Relaxed structures from a DFT study of Pt on Rh's site at the 1/2⟨110⟩ edge dislocation in Rh (Fm-3m)

They can include metastable forms and reference structures, such as a clean host or a free molecule. Learned potentials proposed many of the starting structures, and made any amorphous part.

The defect in the dipole's cell (PtRh743), relaxed in PBEsol with the first 502 atoms held:
744
Lattice="41.6992 0 0 0.0692 26.1953 2.3156 0 0 9.2623" pbc="T T T"
Rh 16.78 1.034 0.742
Rh 36.153 1.019 0.745
Rh 14 1.176 0.719
Rh 11.214 1.309 0.691
Rh 22.491 7.32 0.716
Rh 25.157 7.276 0.715
Rh 27.825 7.275 0.715
Rh 30.493 7.317 0.715
Rh 19.832 7.403 0.717
Rh 33.156 7.396 0.716
Rh 17.188 7.516 0.725
Rh 35.806 7.503 0.72
Rh 38.43 7.634 0.739
Rh 25.084 0.738 0.801
Rh 27.861 0.737 0.801
Rh 22.314 0.795 0.788
Rh 30.628 0.792 0.788
Rh 19.55 0.901 0.766
Rh 33.389 0.894 0.767
Rh 14.578 7.658 0.751
Rh 12.017 7.824 0.811
Rh 41.007 7.792 0.788
Rh 1.848 7.905 0.868
Rh 4.384 7.889 0.949
Rh 9.481 7.899 0.9
Rh 6.939 7.875 0.963
Rh 7.033 3.547 1.344
Rh 12.718 3.399 1.441
Rh 1.308 3.503 1.411
Rh 9.903 3.521 1.391
Rh 4.162 3.551 1.354
Rh 23.942 16.073 1.432
Rh 26.51 16.068 1.42
Rh 29.078 16.066 1.433
Rh 23.738 2.932 1.529
Rh 26.478 2.904 1.532
Rh 29.216 2.93 1.529
Rh 20.998 3.008 1.517
Rh 31.953 3.004 1.519
Rh 18.252 3.119 1.499
Rh 34.696 3.109 1.502
Rh 37.447 3.234 1.481
Rh 15.493 3.253 1.474
Rh 40.213 3.371 1.452
Rh 21.224 9.548 1.485
Rh 23.859 9.484 1.477
Rh 26.498 9.463 1.474
Rh 29.138 9.481 1.477
Rh 31.776 9.541 1.483
Rh 18.597 9.649 1.496
Rh 34.407 9.638 1.492
Rh 15.987 9.783 1.515
Rh 37.022 9.764 1.509
Rh 13.395 9.936 1.548
Rh 21.361 16.123 1.467
Rh 31.661 16.115 1.47
Rh 34.248 16.243 1.51
Rh 18.775 16.253 1.508
Rh 16.181 16.405 1.539
Rh 10.809 10.058 1.59
Rh 13.569 16.535 1.557
Rh 5.607 5.671 1.94
Rh 2.731 5.662 2.002
Rh 8.459 5.662 1.965
Rh 11.401 5.601 2.108
Rh 25.235 18.293 2.093
Rh 27.79 18.286 2.097
Rh 16.992 5.339 2.244
Rh 35.967 5.327 2.25
Rh 14.24 5.472 2.208
Rh 38.702 5.452 2.223
Rh 41.498 5.583 2.156
Rh 22.575 11.704 2.241
Rh 25.194 11.664 2.229
Rh 27.812 11.662 2.229
Rh 30.432 11.698 2.241
Rh 22.695 18.273 2.163
Rh 30.329 18.262 2.172
Rh 20.159 18.365 2.249
Rh 22.426 5.138 2.272
Rh 25.132 5.09 2.277
Rh 27.836 5.09 2.277
Rh 30.541 5.136 2.273
Rh 19.714 5.225 2.262
Rh 33.25 5.219 2.264
Rh 19.958 11.789 2.258
Rh 33.052 11.78 2.257
Rh 17.351 11.916 2.278
Rh 35.662 11.901 2.276
Rh 14.754 12.065 2.305
Rh 12.157 12.201 2.336
Rh 32.866 18.359 2.256
Rh 17.592 18.531 2.305
Rh 14.976 18.669 2.328
Rh 18.145 25.012 2.33
Rh 34.92 25 2.33
Rh 15.367 25.154 2.306
Rh 12.598 25.284 2.283
Rh 23.721 24.787 2.385
Rh 26.539 24.764 2.396
Rh 29.353 24.784 2.384
Rh 20.931 24.876 2.357
Rh 32.139 24.871 2.355
Rh 15.391 1.105 3.046
Rh 37.538 1.086 3.05
Rh 12.607 1.247 3.021
Rh 9.82 1.358 2.991
Rh 23.824 7.293 3.031
Rh 26.491 7.27 3.03
Rh 29.16 7.291 3.031
Rh 21.16 7.357 3.032
Rh 31.826 7.352 3.031
Rh 34.484 7.447 3.033
Rh 18.507 7.456 3.035
Rh 15.878 7.583 3.05
Rh 37.122 7.566 3.042
Rh 21.312 13.932 3.018
Rh 23.912 13.874 2.99
Rh 26.507 13.86 2.98
Rh 29.102 13.869 2.991
Rh 31.704 13.924 3.019
Rh 34.305 14.039 3.05
Rh 26.473 0.73 3.118
Rh 20.932 0.843 3.093
Rh 23.698 0.76 3.112
Rh 29.246 0.758 3.112
Rh 32.009 0.839 3.093
Rh 18.166 0.966 3.069
Rh 34.77 0.955 3.071
Rh 13.291 7.742 3.093
Rh 39.725 7.71 3.074
Rh 0.58 7.864 3.14
Rh 18.713 14.05 3.051
Rh 16.117 14.2 3.079
Rh 13.514 14.338 3.102
Rh 16.527 20.783 3.133
Rh 13.798 20.905 3.111
Rh 3.115 7.908 3.229
Rh 10.748 7.88 3.169
Rh 19.302 20.645 3.183
Rh 33.753 20.635 3.176
Rh 5.66 7.875 3.282
Rh 8.213 7.888 3.255
Rh 22.202 20.537 3.324
Rh 30.872 20.53 3.307
Rh 25.11 20.503 3.421
Rh 27.954 20.499 3.417
Rh 2.727 3.541 3.696
Rh 5.598 3.55 3.658
Rh 8.47 3.543 3.677
Rh 11.318 3.47 3.736
Rh 25.227 16.07 3.738
Rh 27.792 16.065 3.739
Rh 25.108 2.911 3.847
Rh 27.847 2.91 3.847
Rh 22.369 2.965 3.84
Rh 30.584 2.962 3.841
Rh 19.627 3.06 3.824
Rh 33.324 3.054 3.827
Rh 16.875 3.184 3.803
Rh 36.07 3.17 3.808
Rh 14.108 3.325 3.774
Rh 38.828 3.302 3.783
Rh 41.604 3.441 3.75
Rh 22.541 9.511 3.796
Rh 25.179 9.468 3.791
Rh 27.818 9.467 3.79
Rh 30.457 9.506 3.795
Rh 19.909 9.594 3.805
Rh 33.093 9.586 3.803
Rh 17.29 9.713 3.82
Rh 35.717 9.698 3.815
Rh 38.323 9.835 3.837
Rh 14.689 9.859 3.846
Rh 22.653 16.088 3.763
Rh 30.368 16.08 3.765
Rh 20.069 16.18 3.804
Rh 32.954 16.171 3.806
Rh 17.48 16.331 3.841
Rh 12.102 10.006 3.884
Rh 9.517 10.087 3.924
Rh 14.877 16.474 3.865
Rh 20.824 22.717 3.941
Rh 32.239 22.713 3.938
Rh 18.038 22.864 3.904
Rh 15.274 23.003 3.876
Rh 23.664 22.631 3.999
Rh 26.537 22.621 4.026
Rh 29.408 22.625 3.994
Rh 9.921 5.642 4.338
Rh 4.181 5.672 4.271
Rh 7.027 5.668 4.258
Rh 1.252 5.631 4.398
Rh 23.962 18.278 4.437
Rh 26.513 18.297 4.4
Rh 29.061 18.266 4.444
Rh 15.623 5.404 4.545
Rh 12.839 5.542 4.488
Rh 40.089 5.519 4.515
Rh 26.503 11.659 4.543
Rh 21.428 18.301 4.524
Rh 31.596 18.293 4.532
Rh 23.779 5.109 4.591
Rh 26.484 5.084 4.593
Rh 29.188 5.107 4.591
Rh 21.071 5.178 4.583
Rh 31.895 5.173 4.585
Rh 18.355 5.279 4.57
Rh 34.607 5.27 4.573
Rh 37.33 5.388 4.554
Rh 21.266 11.741 4.565
Rh 23.885 11.679 4.55
Rh 29.122 11.675 4.55
Rh 31.743 11.733 4.564
Rh 18.653 11.848 4.583
Rh 34.359 11.836 4.581
Rh 16.052 11.989 4.606
Rh 13.456 12.138 4.636
Rh 18.882 18.449 4.597
Rh 16.289 18.604 4.635
Rh 16.755 25.083 4.633
Rh 13.981 25.221 4.61
Rh 22.324 24.823 4.688
Rh 25.126 24.769 4.709
Rh 27.951 24.767 4.708
Rh 30.748 24.82 4.686
Rh 19.538 24.941 4.658
Rh 33.53 24.933 4.658
Rh 11.214 1.309 5.322
Rh 22.491 7.32 5.347
Rh 25.157 7.276 5.346
Rh 27.825 7.275 5.346
Rh 30.493 7.317 5.347
Rh 19.832 7.403 5.348
Rh 33.156 7.396 5.347
Rh 22.613 13.896 5.318
Rh 25.21 13.864 5.298
Rh 27.803 13.86 5.298
Rh 30.403 13.889 5.319
Rh 20.012 13.984 5.35
Rh 25.084 0.738 5.432
Rh 27.861 0.737 5.432
Rh 22.314 0.795 5.419
Rh 30.628 0.792 5.419
Rh 19.55 0.901 5.397
Rh 33.389 0.894 5.398
Rh 16.78 1.034 5.373
Rh 36.153 1.019 5.376
Rh 14 1.176 5.35
Rh 17.188 7.516 5.356
Rh 35.806 7.503 5.351
Rh 38.43 7.634 5.37
Rh 14.578 7.658 5.382
Rh 12.017 7.824 5.443
Rh 41.007 7.792 5.419
Rh 33.005 13.975 5.351
Rh 17.415 14.124 5.381
Rh 14.817 14.272 5.407
Rh 15.16 20.847 5.436
Rh 1.848 7.905 5.5
Rh 9.481 7.899 5.531
Rh 32.336 20.574 5.542
Rh 17.906 20.715 5.468
Rh 4.384 7.889 5.58
Rh 6.939 7.875 5.594
Rh 20.728 20.582 5.555
Rh 23.672 20.511 5.707
Rh 26.531 20.5 5.743
Rh 29.397 20.505 5.696
Rh 1.308 3.503 6.042
Rh 7.033 3.547 5.975
Rh 9.903 3.521 6.022
Rh 4.162 3.551 5.985
Rh 20.998 3.008 6.148
Rh 18.252 3.119 6.13
Rh 34.696 3.109 6.133
Rh 37.447 3.234 6.112
Rh 15.493 3.252 6.105
Rh 12.718 3.399 6.072
Rh 40.213 3.371 6.083
Rh 21.224 9.548 6.116
Rh 23.859 9.484 6.108
Rh 26.498 9.463 6.105
Rh 29.138 9.481 6.108
Rh 31.776 9.541 6.114
Rh 18.597 9.649 6.127
Rh 34.407 9.638 6.123
Rh 15.987 9.783 6.147
Rh 37.022 9.764 6.14
Rh 21.361 16.123 6.098
Rh 23.942 16.073 6.063
Rh 26.51 16.068 6.051
Rh 29.078 16.066 6.064
Rh 31.661 16.115 6.101
Rh 34.248 16.243 6.141
Rh 18.775 16.253 6.139
Rh 23.738 2.932 6.16
Rh 26.478 2.904 6.163
Rh 29.216 2.93 6.161
Rh 31.953 3.004 6.15
Rh 13.395 9.936 6.179
Rh 10.809 10.058 6.221
Rh 16.181 16.405 6.17
Rh 13.569 16.535 6.188
Rh 19.427 22.79 6.237
Rh 33.633 22.782 6.235
Rh 16.654 22.935 6.205
Rh 13.897 23.066 6.181
Rh 25.101 22.624 6.336
Rh 27.972 22.62 6.333
Rh 22.235 22.659 6.284
Rh 30.832 22.655 6.279
Rh 2.731 5.662 6.633
Rh 5.607 5.671 6.571
Rh 8.459 5.662 6.597
Rh 11.401 5.601 6.739
Rh 25.235 18.293 6.724
Rh 27.79 18.286 6.728
Rh 14.24 5.472 6.839
Rh 41.498 5.583 6.787
Rh 22.695 18.273 6.794
Rh 30.329 18.262 6.803
Rh 22.426 5.138 6.903
Rh 25.132 5.09 6.908
Rh 27.836 5.09 6.908
Rh 30.541 5.136 6.904
Rh 19.714 5.225 6.893
Rh 33.25 5.219 6.895
Rh 16.992 5.339 6.875
Rh 35.967 5.327 6.881
Rh 38.702 5.452 6.854
Rh 22.575 11.704 6.872
Rh 25.194 11.664 6.86
Rh 27.812 11.662 6.861
Rh 30.432 11.698 6.872
Rh 19.958 11.789 6.889
Rh 33.052 11.78 6.888
Rh 17.351 11.916 6.909
Rh 35.662 11.901 6.907
Rh 14.754 12.065 6.936
Rh 20.159 18.365 6.88
Rh 32.866 18.359 6.887
Rh 17.592 18.531 6.936
Rh 15.367 25.154 6.937
Rh 12.598 25.284 6.914
Rh 12.157 12.201 6.967
Rh 14.976 18.669 6.959
Rh 23.721 24.787 7.016
Rh 26.539 24.764 7.027
Rh 29.353 24.784 7.015
Rh 20.931 24.876 6.988
Rh 32.139 24.871 6.986
Rh 18.145 25.012 6.961
Rh 34.92 25 6.961
Rh 9.82 1.358 7.622
Rh 21.312 13.932 7.649
Rh 23.912 13.874 7.621
Rh 26.507 13.86 7.611
Rh 29.102 13.869 7.622
Rh 31.704 13.924 7.65
Rh 26.473 0.73 7.749
Rh 20.932 0.843 7.724
Rh 23.698 0.76 7.743
Rh 29.246 0.758 7.742
Rh 32.009 0.839 7.724
Rh 18.166 0.966 7.7
Rh 34.77 0.955 7.702
Rh 15.391 1.105 7.677
Rh 37.538 1.086 7.681
Rh 12.607 1.247 7.652
Rh 23.824 7.293 7.662
Rh 26.491 7.27 7.661
Rh 29.16 7.291 7.662
Rh 21.16 7.357 7.663
Rh 31.826 7.352 7.662
Rh 34.484 7.447 7.663
Rh 18.507 7.456 7.666
Rh 15.878 7.583 7.681
Rh 37.122 7.566 7.673
Rh 13.291 7.742 7.723
Rh 39.725 7.71 7.705
Rh 34.305 14.039 7.682
Rh 18.713 14.05 7.682
Rh 16.117 14.2 7.711
Rh 13.514 14.338 7.733
Rh 13.798 20.905 7.742
Rh 0.58 7.864 7.771
Rh 10.748 7.88 7.8
Rh 19.302 20.645 7.814
Rh 33.753 20.635 7.808
Rh 16.527 20.783 7.764
Rh 3.115 7.909 7.86
Rh 5.66 7.875 7.913
Rh 8.213 7.888 7.885
Rh 30.872 20.53 7.938
Rh 22.202 20.537 7.955
Rh 27.955 20.499 8.048
Rh 25.11 20.503 8.052
Rh 2.727 3.541 8.327
Rh 5.598 3.55 8.288
Rh 8.47 3.543 8.308
Rh 16.874 3.183 8.434
Rh 36.07 3.17 8.439
Rh 14.108 3.325 8.405
Rh 38.828 3.302 8.414
Rh 41.604 3.441 8.381
Rh 11.318 3.469 8.366
Rh 22.541 9.511 8.427
Rh 25.179 9.468 8.421
Rh 27.818 9.467 8.421
Rh 30.457 9.506 8.426
Rh 19.909 9.594 8.436
Rh 33.093 9.586 8.434
Rh 35.717 9.698 8.446
Rh 22.653 16.088 8.394
Rh 25.227 16.07 8.369
Rh 27.792 16.065 8.37
Rh 30.368 16.08 8.396
Rh 20.069 16.18 8.434
Rh 32.954 16.171 8.437
Rh 25.108 2.911 8.478
Rh 27.847 2.91 8.478
Rh 22.369 2.965 8.471
Rh 30.584 2.962 8.472
Rh 19.627 3.06 8.455
Rh 33.324 3.054 8.457
Rh 17.29 9.713 8.451
Rh 38.323 9.835 8.468
Rh 14.689 9.859 8.477
Rh 12.102 10.006 8.515
Rh 17.48 16.331 8.471
Rh 14.877 16.474 8.496
Rh 18.038 22.864 8.535
Rh 15.274 23.003 8.507
Rh 9.517 10.087 8.555
Rh 23.664 22.631 8.631
Rh 29.408 22.625 8.625
Rh 20.824 22.717 8.572
Rh 32.239 22.713 8.569
Rh 26.537 22.621 8.657
Rh 4.181 5.672 8.902
Rh 7.027 5.668 8.889
Rh 1.251 5.631 9.029
Rh 9.921 5.642 8.969
Rh 26.513 18.297 9.031
Rh 12.839 5.542 9.119
Rh 40.089 5.519 9.145
Rh 23.962 18.278 9.068
Rh 29.061 18.266 9.075
Rh 23.779 5.109 9.221
Rh 26.484 5.084 9.224
Rh 29.188 5.107 9.222
Rh 21.071 5.178 9.214
Rh 31.895 5.173 9.216
Rh 18.355 5.279 9.201
Rh 34.607 5.27 9.204
Rh 15.623 5.404 9.176
Rh 37.33 5.388 9.185
Rh 21.266 11.741 9.196
Rh 23.885 11.679 9.181
Rh 26.503 11.659 9.174
Rh 29.122 11.675 9.181
Rh 31.743 11.733 9.195
Rh 18.653 11.848 9.214
Rh 34.359 11.836 9.212
Rh 16.052 11.989 9.237
Rh 21.428 18.301 9.155
Rh 31.596 18.293 9.163
Rh 18.882 18.449 9.228
Rh 13.981 25.221 9.241
Rh 13.456 12.138 9.266
Rh 16.289 18.604 9.266
Rh 22.324 24.823 9.319
Rh 25.126 24.769 9.34
Rh 27.95 24.767 9.339
Rh 30.748 24.82 9.317
Rh 19.538 24.941 9.289
Rh 33.53 24.933 9.288
Rh 16.755 25.083 9.264
Rh 22.613 13.896 9.949
Rh 25.21 13.864 9.928
Rh 27.803 13.861 9.929
Rh 30.403 13.889 9.95
Rh 20.012 13.984 9.981
Rh 33.005 13.975 9.982
Rh 17.415 14.124 10.012
Rh 14.817 14.272 10.038
Rh 17.906 20.715 10.099
Rh 15.16 20.847 10.066
Rh 20.728 20.582 10.186
Rh 32.336 20.574 10.173
Rh 23.673 20.511 10.338
Rh 29.397 20.505 10.327
Rh 26.531 20.5 10.374
Rh 16.654 22.935 10.836
Rh 13.897 23.066 10.812
Rh 22.235 22.659 10.915
Rh 30.833 22.655 10.91
Rh 19.427 22.79 10.867
Rh 33.633 22.782 10.866
Rh 25.101 22.624 10.966
Rh 27.972 22.619 10.964
Rh 38.925 1.153 0.724
Rh 0.006 1.285 0.699
Rh 2.791 1.379 0.67
Rh 5.601 1.407 0.655
Rh 8.422 1.389 0.664
Rh 39.62 9.909 1.537
Rh 36.843 16.389 1.539
Rh 0.508 10.043 1.577
Rh 3.093 10.101 1.616
Rh 5.663 10.102 1.632
Rh 8.23 10.097 1.623
Rh 39.455 16.517 1.557
Rh 0.385 16.617 1.566
Rh 10.941 16.633 1.567
Rh 3.026 16.681 1.573
Rh 5.668 16.705 1.576
Rh 8.306 16.69 1.574
Rh 7.063 25.436 2.249
Rh 38.263 12.042 2.299
Rh 40.861 12.181 2.329
Rh 35.437 18.519 2.308
Rh 38.055 18.652 2.329
Rh 1.657 18.845 2.322
Rh 12.331 18.779 2.334
Rh 40.7 18.762 2.333
Rh 4.343 18.893 2.322
Rh 7.006 18.897 2.334
Rh 9.671 18.858 2.335
Rh 37.693 25.135 2.308
Rh 40.458 25.263 2.287
Rh 1.519 25.369 2.265
Rh 4.286 25.431 2.25
Rh 9.834 25.385 2.26
Rh 1.765 12.272 2.36
Rh 4.366 12.306 2.383
Rh 6.959 12.308 2.386
Rh 9.556 12.28 2.368
Rh 40.314 1.221 3.028
Rh 1.397 1.34 3
Rh 4.191 1.401 2.976
Rh 7.014 1.404 2.973
Rh 36.903 14.182 3.077
Rh 39.506 14.317 3.099
Rh 0.422 14.426 3.116
Rh 10.9 14.44 3.119
Rh 3.044 14.485 3.13
Rh 5.664 14.511 3.139
Rh 8.282 14.495 3.134
Rh 36.519 20.767 3.131
Rh 39.243 20.887 3.11
Rh 0.257 20.988 3.098
Rh 11.085 21.003 3.098
Rh 2.967 21.071 3.081
Rh 5.674 21.088 3.088
Rh 8.377 21.068 3.09
Rh 35.544 16.317 3.842
Rh 1.565 23.202 3.842
Rh 9.783 23.215 3.841
Rh 4.305 23.26 3.834
Rh 7.044 23.264 3.834
Rh 40.914 9.982 3.872
Rh 1.802 10.083 3.913
Rh 4.38 10.104 3.943
Rh 6.946 10.1 3.946
Rh 38.147 16.456 3.865
Rh 1.698 16.641 3.882
Rh 12.257 16.589 3.878
Rh 40.766 16.57 3.878
Rh 4.353 16.685 3.887
Rh 6.988 16.703 3.891
Rh 9.625 16.666 3.887
Rh 35.018 22.852 3.903
Rh 37.778 22.986 3.877
Rh 12.524 23.124 3.856
Rh 40.524 23.104 3.857
Rh 36.963 11.97 4.602
Rh 39.562 12.114 4.629
Rh 34.144 18.441 4.602
Rh 36.741 18.588 4.638
Rh 13.657 18.728 4.647
Rh 39.375 18.71 4.649
Rh 36.308 25.069 4.634
Rh 39.076 25.201 4.613
Rh 0.138 25.32 4.591
Rh 11.216 25.34 4.586
Rh 2.901 25.407 4.572
Rh 5.674 25.441 4.564
Rh 8.45 25.418 4.569
Rh 0.463 12.233 4.66
Rh 10.856 12.248 4.668
Rh 3.066 12.295 4.689
Rh 5.663 12.309 4.703
Rh 8.257 12.299 4.696
Rh 0.316 18.807 4.65
Rh 11.002 18.823 4.65
Pt 3 18.875 4.651
Rh 5.686 18.9 4.651
Rh 8.338 18.882 4.651
Rh 0.006 1.285 5.331
Rh 2.791 1.38 5.301
Rh 5.601 1.407 5.287
Rh 8.423 1.39 5.295
Rh 38.924 1.154 5.355
Rh 35.604 14.11 5.38
Rh 38.204 14.252 5.404
Rh 12.209 14.394 5.426
Rh 40.812 14.376 5.423
Rh 1.732 14.46 5.44
Rh 9.591 14.473 5.443
Rh 37.883 20.829 5.435
Rh 40.599 20.941 5.42
Rh 1.603 21.04 5.414
Rh 9.731 21.04 5.409
Rh 12.44 20.958 5.419
Rh 4.33 21.092 5.409
Rh 7.027 21.084 5.405
Rh 4.355 14.501 5.452
Rh 6.973 14.507 5.454
Rh 35.145 20.702 5.464
Rh 5.674 23.267 6.15
Rh 39.62 9.909 6.169
Rh 0.509 10.043 6.208
Rh 3.093 10.102 6.247
Rh 36.843 16.389 6.171
Rh 39.456 16.517 6.189
Rh 0.386 16.616 6.198
Rh 10.941 16.633 6.198
Rh 3.025 16.668 6.214
Rh 5.667 16.706 6.208
Rh 8.306 16.69 6.206
Rh 36.4 22.92 6.205
Rh 39.151 23.047 6.182
Rh 0.197 23.155 6.165
Rh 2.935 23.237 6.153
Rh 8.414 23.246 6.152
Rh 11.152 23.174 6.163
Rh 5.663 10.102 6.263
Rh 8.23 10.098 6.254
Rh 38.263 12.042 6.931
Rh 35.437 18.519 6.939
Rh 37.693 25.136 6.94
Rh 40.458 25.262 6.918
Rh 1.519 25.369 6.897
Rh 4.286 25.431 6.882
Rh 7.062 25.436 6.88
Rh 9.834 25.386 6.892
Rh 40.861 12.18 6.96
Rh 1.765 12.272 6.992
Rh 4.366 12.307 7.015
Rh 6.959 12.307 7.018
Rh 9.556 12.28 6.999
Rh 38.055 18.652 6.961
Rh 1.658 18.844 6.98
Rh 12.331 18.779 6.965
Rh 40.7 18.762 6.968
Rh 4.343 18.892 6.981
Rh 7.006 18.897 6.969
Rh 9.671 18.857 6.967
Rh 1.397 1.339 7.631
Rh 4.191 1.401 7.607
Rh 7.014 1.404 7.603
Rh 40.314 1.221 7.659
Rh 36.903 14.182 7.708
Rh 39.506 14.318 7.73
Rh 0.422 14.425 7.748
Rh 39.243 20.887 7.742
Rh 0.256 20.988 7.73
Rh 11.085 21.003 7.729
Rh 2.967 21.058 7.722
Rh 5.675 21.088 7.721
Rh 8.378 21.068 7.722
Rh 10.9 14.44 7.751
Rh 3.044 14.489 7.762
Rh 5.664 14.51 7.771
Rh 8.282 14.495 7.765
Rh 36.519 20.767 7.762
Rh 40.914 9.982 8.503
Rh 1.802 10.083 8.545
Rh 35.544 16.317 8.473
Rh 38.147 16.456 8.496
Rh 12.257 16.589 8.509
Rh 40.769 16.571 8.509
Rh 1.705 16.653 8.519
Rh 4.347 16.698 8.525
Rh 6.986 16.703 8.523
Rh 9.624 16.666 8.518
Rh 35.018 22.852 8.534
Rh 37.777 22.986 8.508
Rh 12.524 23.124 8.487
Rh 40.524 23.105 8.489
Rh 1.566 23.201 8.474
Rh 9.783 23.215 8.472
Rh 4.304 23.258 8.466
Rh 7.044 23.264 8.466
Rh 4.38 10.105 8.574
Rh 6.946 10.1 8.577
Rh 36.963 11.97 9.234
Rh 34.145 18.441 9.233
Rh 39.076 25.201 9.244
Rh 0.139 25.32 9.222
Rh 11.216 25.34 9.218
Rh 2.901 25.406 9.203
Rh 5.674 25.441 9.195
Rh 8.45 25.418 9.2
Rh 39.562 12.114 9.26
Rh 0.463 12.234 9.291
Rh 10.856 12.248 9.299
Rh 3.066 12.297 9.32
Rh 5.663 12.309 9.334
Rh 8.257 12.299 9.327
Rh 36.741 18.588 9.269
Rh 13.656 18.728 9.279
Rh 39.375 18.71 9.28
Rh 0.334 18.808 9.282
Rh 11.001 18.823 9.282
Rh 3 18.873 9.282
Rh 5.669 18.9 9.283
Rh 8.338 18.882 9.282
Rh 36.308 25.069 9.266
Rh 35.604 14.11 10.011
Rh 38.203 14.252 10.035
Rh 1.612 21.028 10.038
Rh 9.73 21.041 10.04
Rh 12.44 20.958 10.05
Rh 4.321 21.08 10.033
Rh 7.025 21.084 10.036
Rh 12.209 14.394 10.057
Rh 40.812 14.376 10.054
Rh 1.733 14.462 10.071
Rh 4.354 14.504 10.083
Rh 6.973 14.507 10.085
Rh 9.591 14.473 10.074
Rh 35.145 20.702 10.095
Rh 37.884 20.829 10.066
Rh 40.601 20.94 10.051
Rh 36.4 22.92 10.836
Rh 39.152 23.047 10.813
Rh 0.196 23.156 10.796
Rh 2.935 23.233 10.785
Rh 8.413 23.245 10.783
Rh 11.153 23.174 10.794
Rh 5.674 23.268 10.78
